Calculated properties

crystal  symmetry  system  functional  remark  result
MoCl$_4$(NiPr$_2$) + Cl channel of gas-phase MoCl$_5$(NiPr$_2$) dissociation  -  -  PBE0-D3(BJ)//ωB97X-D3(BJ)  not checked against measurements  bond cleavage energy at 0 K 1.03 eV
Ce_Mg-doped MgZnO$_2$ (Pmc2_1, 3.12% of Mg sites, 6.6×10^20 cm^-3)  -  ordered alloy, periodic array of neutral dopants, at the undoped r2SCAN lattice, no spin-orbit coupling  r²SCAN  not checked against measurements  Fermi velocity relative to that of the undoped band, corrected for supercell zone folding 0.96; spectral weight retained by the unfolded band at E$_F$ 93 %; Ce-derived fraction of the band at the Fermi level E$_F$ 6.3 %; site-projected band weight at the Fermi surface (replaced atom, before doping) 0.3 %
diamond cubic Si  Fd-3m  Bi on Si's site next to interstitial N, in its lowest form at each charge  r²SCAN  -  minimum principal component of the elastic dipole tensor, charge state +1, Fermi level at the valence band maximum (positive for expansion) 6.3 eV; second-largest principal value of the elastic dipole tensor P$_{ij}$ at q = +1 with the Fermi level at the valence band edge (positive sign for expansion) 13.0 eV; largest elastic dipole eigenvalue at charge +1, Fermi energy at the valence-band maximum (positive if the lattice expands) 21.9 eV
one Se atom on free-standing graphene with one divacancy (V2)  -  where it lands  r²SCAN+rVV10  -  highest harmonic vibrational frequency of the guest (sheet fixed) 341 1/cm; 2nd highest harmonic normal-mode frequency of the guest with all host atoms fixed 307 1/cm; 3rd highest guest harmonic frequency in the rigid-membrane approximation 149 1/cm
the reaction Si2Cl6* → 2 SiCl3* on Si-terminated C54-TiSi2(111) precovered with 1.7 C6H6 per nm²  -  1.82 nm² cell  harmonic transition-state theory on optB88-vdW//rev-vdW-DF2  the same calculation in rev-vdW-DF2 missed its lab check on clean surfaces' barriers; only an estimate, as no saddle converged; may be too fast, as any rise to the separated fragments isn't counted  base-10 logarithm of the forward reaction rate constant in s⁻¹ at 200 °C 6.6; base-10 logarithm of the forward reaction rate constant in s⁻¹ at 300 °C 7.7; base-10 logarithm of the forward reaction rate constant in s⁻¹ at 400 °C 8.4; base-10 logarithm of the reaction probability per incident gas molecule at 300 °C, if not blocked by the layer -1.2
atomic B on the Si-terminated NbSi2(10-12) surface  -  1.0 B atoms/nm², most stable site  rev-vdW-DF2  -  maximum host-atom displacement Δr$_{max}$ 0.37 Å; host deformation energy 0.88 eV
zinc-blende GaP  -  magnesium-vacancy pair (Mg$_\text{Ga}$–Va$_\text{P}$), charge +1, spin 1/2, about C3v symmetry, nucleus: P with 3 Ga at 2.32 to 2.35 Å and 1 Mg at 2.46 Å, 4.65 Å from the atom with the most spin, mean of 3 alike  PBEsol on HSE06 geometries  this charge is never the stable one  Voronoi spin population of the atom 0.012 electrons
monoclinic Ga$_2$O$_3$  -  silver incorporated on the gallium sublattice (Ag$_\text{Ga}$), charge -1, spin 1/2, on the Ga site with 6 O at a mean 2.00 Å, about C1 symmetry, nucleus: Ga with 6 O at 1.95 to 2.10 Å, 3.14 Å from the atom with the most spin  r²SCAN on HSE06 geometries  the isotropic part lacks core polarization; in a test radical the isotropic part was over 25% off the all-electron value  ⁶⁹Ga isotropic hyperfine coupling -22.7 MHz; axial hyperfine coupling constant b of ⁶⁹Ga (with A∥ = a + 2b) -0.21 MHz
TaF5 adsorbed on Al-terminated Al3Ta(110) precovered with 17.2 Al per nm²  -  1.4 nm² cell  optB88-vdW//rev-vdW-DF2  the same calculation in rev-vdW-DF2 missed its lab check on clean surfaces  adsorbate binding energy (negative = attractive) -1.01 eV; ΔE$_{ads}$ relative to the clean surface (positive = weaker adsorption) 1.34 eV
bare Re(0001)  -  ordered monolayer of the amine C4H11N (R-NH2 → RNH2*, R = butyl), 5.08 molecules per nm², 1 per cell  rev-vdW-DF2  this kind of calculation missed its lab check; such tilts were far too large  tail tilt angle θ from the surface normal 22 °
CH$_2$CH$_2$OH(ads) on Ru(0001) precovered with cyclopentadienyl (Cp) groups at 1.9 per nm²  -  1.59 nm² cell  rev-vdW-DF2  -  adsorbate O–H bond length 0.98 Å
4H-SiC  -  sulfur-fluorine pair (S$_\text{C}$–F$_\text{i}$), 4H polytype, charge 0, spin 1/2, on the hexagonal site of C, about Cs symmetry, nucleus: Si with 4 C at 1.88 to 1.89 Å, 2.73 Å from the atom with the most spin  DD-PBE0 on HSE06 geometries  probably depends on the cell's size; a mean over unlike nuclei or directions; the isotropic part lacks core polarization  A$_{iso}$(²⁹Si) 4.42 MHz; ²⁹Si anisotropic hyperfine parameter b (with A∥ = a + 2b) -2.09 MHz
La,Ta:HfO$_2$, orthorhombic Pbcn, 6.25% La + 6.25% Ta on cation sites  -  clamped to the polar phase's (001) plane at -2% biaxial strain, in its own lowest orientation, one quasi-random Hf28La2Ta2O64 cell  r²SCAN+rVV10  -  average effective coordination number of La 6.4; average bond distance of La to its bonded neighbors 2.379 Å; average effective coordination number of Hf 5.8; average bond distance of Hf to its bonded neighbors 2.081 Å; average effective coordination number of Ta 5.6; average bond distance of Ta to its bonded neighbors 1.986 Å
Pt  Fm-3m  interstitial Pt at the 1/2⟨110⟩ 60° dislocation, Burgers vector 1/2⟨110⟩, line along ⟨110⟩, glide plane (111), one defect per 8.3 Å of line  GGA-PBEsol  -  distance r from the core center, most stable site 1.8 Å; excess Voronoi cell volume at its preferred segregation site in the solute-free core 3.9 %
amorphous Ga-Zn oxide (Ga:Zn = 1:1)  -  Zn atom (bonded to 4 O and 1 H; to 4 O without the defect; 1.79 Å from the defect) at an O vacancy holding one H (charge +1; as H on metal; the missing O was bonded to 1 Ga and 3 Zn; nearest metals Zn at 2.0 Å, Zn at 2.0 Å, Ga at 2.1 Å, Zn at 2.1 Å and Ga at 3.2 Å)  HSE06 on r²SCAN geometries  such values missed their lab check; a learned potential made the glass  ⁶⁷Zn quadrupole coupling constant (C_Q) -16.7 MHz
2H-AlN  -  hafnium-yttrium pair (Hf$_\text{Al}$–Y$_\text{Al}$), charge -1, spin 1, about Cs symmetry, nucleus: Al with 4 N at 1.88 to 1.90 Å, 5.44 Å from the atom with the most spin, mean of 2 alike  r²SCAN on HSE06 geometries  -  ²⁷Al C$_Q$ 1.92 MHz; Voronoi spin population of the atom 0.005 electrons
single zirconium adatom on suspended monolayer GaSe without defects  -  -  rev-vdW-DF2 on r²SCAN+rVV10 geometries  the same calculation in r2SCAN+rVV10 missed its lab check; may not be converged; the atom pulls one of the sheet's from its place  depth of the deepest binding site below the free-atom energy (positive if bound) 5.22 eV; transition-state energy for penetration relative to the free atom -3.00 eV
surface-hydroxylated α-Al$_2$O$_3$(0001) with bridge-bonded OH at an areal density of 15.3 nm⁻²  -  band of the symmetric Hf-O stretch of O bonded to two Al and Hf (mixed with the skeletal bend at Al bonded to six O; bend of OH bonded to two Al and Hf; one mode per cell) at the reacting site before the step O-H* + (O)2HfCl2* → (O)3HfCl* + HCl (earlier: HfCl4 binds at O-H and loses Cl as HCl, then the grafted group loses Cl as HCl to another O-H), 1.4 nm² cell  GGA-PBEsol  not checked against measurements  IR band intensity per simulation cell (electric field along the surface normal) 7.3 km/mol
interstitial O in amorphous InGaZnO4 (cooled at 3 K/ps)  -  at a site where it rests at charge 0 as a peroxide ion, with O bonded to Ga at 2.01 Å, In at 2.19 Å, In at 2.30 Å, and O bonded to Zn at 1.96 Å, In at 2.42 Å, Fermi level at the conduction band minimum, against ½O2  r²SCAN  a learned potential made the glass; not checked against measurements, and a related check on crystals missed; one site in one model  E$_f$ (q = 0) 1.02 eV; E$_f$ (q = -2) -0.56 eV
SiO$_2$(101) (α-cristobalite, 4.9 single silanols/nm²)  -  band of the O-H stretch of weakly hydrogen-bonded OH bonded to Si (the higher in wavenumber of 2 such; 2 modes per cell) at the reacting site before the step O-H* + RuCp2 → O-Ru(C5H5)* + CpH, 1.6 nm² cell  GGA-PBEsol  such values missed their lab check in r2SCAN+rVV10  intensity-weighted ⟨ν̃_harm⟩ 3588 1/cm
a free-standing (101) film of 6 cation layers cut from tetragonal (P42/nmc) Hf0.5Zr0.5O2  -  indexed on a 3.6 × 3.6 × 5.2 Å cell, Hf and Zr in alternate planes, bare, doped with 1 Ta for Hf and 1 N for O per 45 Å² cell, dopants in the outermost cation layer  r²SCAN+rVV10  not checked against measurements; the doped film is only metastable; the k-mesh can miss a band edge  ionisation energy at the face closer to the dopants 6.97 eV; ionization energy at the surface far from the dopants 6.73 eV; electron affinity of the surface near the dopants 3.00 eV; electron affinity (EA) at the face farther from the dopants 2.76 eV; theoretical VBM–CBM gap (counting any surface states) 3.98 eV
the reaction CH2NCCH* → CHCN* + CH2* on Al/Cu-terminated θ-CuAl2(101)  -  -  rev-vdW-DF2  not checked against measurements  ΔE of reaction with adsorbates at infinite separation -0.53 eV
(Ge)(O)(Si)Si dangling-bond center, with the DB on the central Si, near the SiO$_2$/Si$_{0.5}$Ge$_{0.5}$(001) interface (Si$_{0.5}$Ge$_{0.5}$ coherently strained to Si)  -  0.7 Å into the Si0.5Ge0.5 from interface 2, total charge 0, reaction: Si-H + HF → Si-F + H2  r²SCAN+rVV10  one path at one site in one model; the products have a lower arrangement; not checked against measurements  energy of the final configuration relative to an isolated uncharged passivated centre and one HF molecule in vacuum -0.62 eV
bare InP(110)  -  O atom (bonded to C, and to In of the surface; accepting an H bond from O) of intact adsorbed hexafluoroacetylacetone (enol), coverage 0.68 per nm²  r²SCAN+rVV10  -  d_O-C 1.31 Å; O–In bond length to the surface 2.15 Å; acceptor···H separation in the H bond accepted from O–H 1.65 Å; height above the topmost non-hydrogen atom of the adsorbate-free surface 1.3 Å